rhombohedral COSe (space group R3m), (10-10) biaxial strain, ε = +4.5% by DD-r2SCANH -> computed VBM–CBM gap 7.63 eV
trigonal Mg2Hg2SeTe3 (space group P3m1) by HSE06 hybrid DFT -> computed VBM–CBM gap 0.53 eV
monoclinic LuY3Te2SeS (space group Pm) by HSE06 hybrid DFT -> computed VBM–CBM gap 0.00 eV
triclinic Al4Cd4CaSrN8 (space group P1) by HSE06 hybrid DFT -> computed VBM–CBM gap 1.76 eV
orthorhombic carbon ditelluride (space group Cmce) by HSEsol -> computed VBM–CBM gap 0.84 eV
RbCrSe2 (space group R-3m), spins parallel by HSE06 hybrid DFT -> computed VBM–CBM gap 1.75 eV
hexagonal ScRbTe2 (space group P6_3/mmc) by GW (G₀W₀@HSE06) -> computed VBM–CBM gap 2.12 eV
KPF6 (space group R-3), +1.8% shear strain between [0001] and [11-20] by v2-sregTM (remark: doubtful: the cell may not be fully relaxed) -> computed VBM–CBM gap 7.69 eV
tetragonal Fe2SrBaO6 (space group P4/mmm), shear strain of +4.5% between the [001] and [100] directions by vdW-DF -> computed VBM–CBM gap 0.00 eV
rutile tungsten dioxide by TM -> computed VBM–CBM gap 0.00 eV
tetragonal Al8Au (space group I4/mmm), (100) biaxial strain, ε = -0.75% by r2SCAN meta-GGA -> computed VBM–CBM gap 0.00 eV
orthorhombic strontium stannate (space group Imma), external pressure of 5 GPa by HSE06 hybrid DFT -> computed VBM–CBM gap 3.85 eV; vs experiment: SrSnO3 (Pnma): optical gap = 3.88 eV (298 K, direct allowed transition, undoped, UV-visible absorption)